DFT results

| Formula | Space group | Case | Method | Remark | Electron affinity (EA) [eV] |
|---|---|---|---|---|---|
| MgZnSi2O6 | C2/c | (001) surface, 9.9 Å film | HSE12 | - | 3.20 |
| orthorhombic AgNO$_{3}$ (silver(I) nitrate) | P2$_{1}$2$_{1}$2, No. 18 | (001)-oriented surface, 10.2 Å film | DFT-r2SCAN | - | 4.20 |
| monoclinic Zr$_{2}$TiS$_{3}$Se$_{3}$ | Cm, No. 8 | free-standing 2D crystal, 1 layer | HSEsol | - | 5.30 |
| rhombohedral Rb$_{2}$MnHgCl$_{6}$ | R$\bar{3}$, No. 148 | (10$\bar{1}$0)-oriented surface, 8.4 Å film | DFT-PBEsol | not the ground state | 3.86 |
| monoclinic HfTiS$_{4}$ | C2/m, No. 12 | free-standing 2D crystal, 1 layer | SCAN+rVV10 | - | 5.66 |
| InAlSe$_{3}$ | - | free-standing 2D crystal | DFT-HSE06 | doubtful | 4.85 |
| trigonal Al$_{2}$BPAs$_{2}$ | P3m1, No. 156 | (11$\bar{2}$0)-oriented surface, 3.7 Å film | DFT-PBEsol | - | 4.39 |
| As2O3 | - | neutral O vacancy (site 2 of 3) in a sheet, 20-atom cell | DFT (LDA) | - | 2.81 |
| Ca2ScSbO6 | P21/c | (010) surface, 11.3 Å film | DFT-HSE06 | - | 3.05 |
| Sb$_{6}$STe$_{8}$ | - | neutral tellurium vacancy (V$_{\mathrm{Te}}$) (site 2 of 3) in a sheet, 30-atom cell | DFT-PBEsol | doubtful | 4.44 |
| rhombohedral MgNiO$_{3}$ | R$\bar{3}$, No. 148 | (0001)-oriented surface, 18.0 Å film | rVV10 | doubtful: the cell may not be fully relaxed | 6.07 |
| orthorhombic Cd$_{3}$S$_{2}$Te | Imm2, No. 44 | (100)-oriented surface, 8.5 Å film | DFT-r2SCAN | - | 3.98 |
| Cs2PdTeO6 | P-3m1 | (11-20) surface, 9.6 Å film | DFT-PBEsol | - | 4.41 |
| rhombohedral Pb$_{2}$STe | R3m, No. 160 | (11$\bar{2}$0)-oriented surface, 6.4 Å film | DFT-HSE06 | - | 3.27 |
| orthorhombic AgSnInSe$_{3}$ | Cmcm, No. 63 | (010)-oriented surface, 13.4 Å film | HISS | - | 3.69 |
| hexagonal Sr$_{2}$Zn$_{2}$GeSn | P$\bar{6}$m2, No. 187 | (11$\bar{2}$0)-oriented surface, 4.5 Å film | DFT-r2SCAN | - | 2.75 |
| RbNaPb2As2 | P3m1 | (11-20) surface, 8.5 Å film | DFT-HSE06 | - | 2.85 |
| monoclinic BaPdO$_{3}$ | C2/m, No. 12 | (010)-oriented surface, 8.4 Å film | DFT-r2SCAN | - | 4.02 |
| CrI3 | - | Ti substituting for Cr in a sheet, 1 in 8 | DFT-PBEsol | - | 4.60 |
| monoclinic SbGaS$_{2}$Te | Cc, No. 9 | (010)-oriented surface, 18.6 Å film | DFT-HSE06 | - | 4.16 |
| monoclinic SrFeO$_{2}$Cl | C2/m, No. 12 | (110)-oriented surface, 10.8 Å film | HSE12s | not the ground state | 2.44 |
| hexagonal Lu$_{2}$O$_{2}$Se (lutetium oxyselenide) | P6$_{3}$/mmc, No. 194 | (11$\bar{2}$0)-oriented surface, 3.7 Å film | DFT-r2SCAN | - | 3.07 |
| Cd2HgS2Se | Imm2 | (010) surface, 4.2 Å film | DFT-PBEsol | - | 3.98 |
| monoclinic BaCoTaO$_{5}$ | C2/c, No. 15 | (110)-oriented surface, 10.6 Å film | DFT-r2SCAN | - | 3.55 |